{"compound": "CH₃C(C)CO* → CH₃CC* + CO* on Ru(0001)", "method": "optB88-vdW//rev-vdW-DF2", "remark": "not checked against measurements", "reaction energy (each species adsorbed separately) [eV]": -0.50}
{"compound": "the Σ11 (332)[1-10] symmetric tilt grain boundary in fcc Ir", "method": "DFT (r2SCAN)", "remark": "not checked against measurements", "work of separation [J/m²]": 4.09}
{"compound": "amorphous SiOCN with 11 at.% H (Si₄₀O₄₀N₁₈C₁₀H₁₄ model)", "system": "reaction Si-N + HCl → Si-Cl + H-N of one molecule with one Si-N bond, for one 1.75 Å bond chosen to give a low-energy product, with 2 O plus 2 N around the Si under attack and 3 Si around the leaving N, at 125° and 126° to the bond", "method": "PBE0-D3(BJ) on r²SCAN+rVV10 geometries", "remark": "not checked against measurements; the glass is a bond-switching model", "energy of the molecule beside the bond before it reacts (relative to the free gas and the empty glass) [eV]": -0.52}
{"compound": "layer of adsorbed C₂H₄ on the Si-terminated IrSi(011) slab (axes labelled so that b < a < c)", "system": "lateral cell area: 1.57 nm²", "method": "optB88-vdW//rev-vdW-DF2", "remark": "not checked against measurements; a forced packing, past saturation; lies above a mixture of thinner and denser layers in rev-vdW-DF2", "mean adsorption energy per adsorbate (negative if bound) (5.7 per nm²) [eV]": -0.94}